1. SnSSe, sheet, at the lattice parameters of TiSSe: PBEsol (remark: doubtful) E_vac − E_CBM 4.89 eV
2. β-germanium(IV) nitride [P63/m], -1% (0001) biaxial strain: LAK calculated minimum direct energy gap 2.779 eV